Computed values

Q: What does PBE give for the (11-20) face of Sn<sub>4</sub>C<sub>3</sub>Ge [P3m1] (3.8 Å film)?
A: The ionization energy is 4.76 eV.

Task: estimate the WC result for the (1 1 0) face of zinc-blende cadmium(II) selenide (11.0 Å film).
Answer: ionization energy 5.72 eV
Measurements on CdSe (phase not stated) find an ionisation energy of 6.62 eV (single crystal, (110) face, 1x1 surface).

Task: estimate the revPBE result for the (100) surface of TiWO5 [Pmn21] (7.6 Å film).
Answer: ionization energy 6.69 eV

Q: What does PBE0@PBE give for substitutional chlorine on the sulfur site (site 3 of 4) in a sheet of Mo<sub>3</sub>S<sub>4</sub>Se<sub>2</sub> (1 in 12) (remark: doubtful)?
A: The ionization energy is 4.80 eV.

Q: What does PBE+D4 give for the (1 1 0) face of GaB<sub>2</sub>As<sub>3</sub> [Cmc2<sub>1</sub>] (10.7 Å film)?
A: The ionization energy is 4.69 eV.

Task: estimate the HSE06@PBE result for the (0 1 0) face of SrCl<sub>2</sub> (strontium dichloride) [Pnnm] (10.0 Å film).
Answer: ionization energy 8.54 eV

Q: What does HSE06@PBE give for a two-dimensional crystal of GeBiSbTe₄ [R3m] (1-layer-thick film) (remark: doubtful)?
A: The ionization energy is 5.21 eV.

Task: estimate the PBEsol result for the (1 1 0) face of SiGe [C2/c] (9.9 Å film, hydrogen-capped).
Answer: ionization energy 4.73 eV

Task: estimate the r2SCAN+D4 result for the (10-10) face of wurtzite mercury(II) telluride (8.0 Å film).
Answer: ionization energy 5.04 eV
Experiment gives HgTe (F-43m) an ionisation energy of 5.5 eV (photoelectric threshold).

Task: estimate the r2SCAN+D4 result for a freestanding sheet of InGaSSe [R3m] (2 layers) (remark: doubtful).
Answer: ionization energy 6.02 eV

Q: What does LDA give for the (11-20) face of HfSiC<sub>2</sub> [P3m1] (6.7 Å film)?
A: The ionization energy is 4.07 eV.

Task: estimate the PBE result for the (0 0 1) face of TlCl (thallium monochloride) [Fm-3m] (9.8 Å film).
Answer: ionization energy 5.59 eV

Task: estimate the r2SCAN+D4 result for a freestanding sheet of InGaS<sub>2</sub> [R3m] (4 layers) (remark: doubtful).
Answer: ionization energy 6.53 eV

Q: What does PBEsol give for a slab model of the (100) surface of Mg<sub>2</sub>Ge<sub>3</sub>O<sub>8</sub> (about 10 Å thick (on the ordered crystal's own axes))?
A: The ionization energy is 5.53 eV.

Task: estimate the r2SCAN+rVV10 result for a freestanding sheet of BiSb<sub>3</sub>O<sub>4</sub>Br<sub>4</sub> (remark: doubtful).
Answer: ionization energy 6.87 eV

Task: estimate the LDA result for a freestanding sheet of MoSTe [R3m] (1 layer) (remark: doubtful).
Answer: ionization energy 4.68 eV

Task: estimate the HSE06@PBE result for the (11-20) surface of Ga2AlP2As [P3m1] (4.0 Å film).
Answer: ionization energy 6.05 eV

Q: What does PBEsol give for the (11-20) face of SrInAl<sub>2</sub>Sb [P3m1] (4.5 Å film)?
A: The ionization energy is 4.01 eV.

Q: What does PW91 give for a freestanding sheet of PtS<sub>2</sub> (platinum disulphide)?
A: The ionization energy is 6.41 eV.

Q: What does PBE give for the (11-20) face of CuPt-ordered GaAlAs<sub>2</sub> [R3m] (10.2 Å film)?
A: The ionization energy is 5.14 eV.

Task: estimate the PBEsol result for the (0 1 0) face of Zn<sub>4</sub>S<sub>3</sub>Se [Cm] (3.8 Å film).
Answer: ionization energy 6.21 eV

Task: estimate the PBE result for a freestanding sheet of WSeTe [P6<sub>3</sub>mc] (1 layer) (remark: doubtful).
Answer: ionization energy 4.52 eV

Q: What does HSE06+D3(BJ) give for the (11-20) face of Y<sub>2</sub>ScGaN<sub>4</sub> [R3m] (8.2 Å film)?
A: The ionization energy is 3.54 eV.

Task: estimate the PBE result for the (0001) surface of K3P [P63/mmc] (5.1 Å film).
Answer: ionization energy 2.08 eV

Task: estimate the PBE result for the (0 1 0) face of In<sub>3</sub>Al<sub>2</sub>P<sub>4</sub>Sb [Cm] (6.2 Å film).
Answer: ionization energy 5.31 eV

Task: estimate the HSE06@PBE result for a freestanding sheet of CdZnCl<sub>4</sub> [C2/m] (2 layers).
Answer: ionization energy 8.78 eV

Task: estimate the r2SCAN+rVV10 result for the (1 0 0) face of ZrO<sub>2</sub> (zirconium(IV) oxide) [P4<sub>2</sub>/nmc] (7.2 Å film).
Answer: ionization energy 6.18 eV

Q: What does HSE06@PBE give for the (11-20) face of Rb<sub>2</sub>PdC<sub>2</sub> [P-3m1] (10.7 Å film)?
A: The ionization energy is 3.19 eV.

Q: What does HSE06@PBE give for a freestanding sheet of ZrPtS<sub>2</sub>Se<sub>2</sub> [Pm] (2 layers) (remark: doubtful)?
A: The ionization energy is 6.22 eV.

Task: estimate the LDA result for a sheet of Mo2Te3S [Cm] (1 layer) (remark: doubtful).
Answer: ionization energy 5.45 eV

Task: estimate the HSE06@PBE result for the (0 0 1) face of tetragonal γ-lithium aluminium oxide (7.9 Å film).
Answer: ionization energy 7.63 eV

Q: What does HSE06@PBE give for the (1 0 0) face of Ga<sub>2</sub>AlP<sub>3</sub> [Imm2] (3.9 Å film)?
A: The ionization energy is 6.22 eV.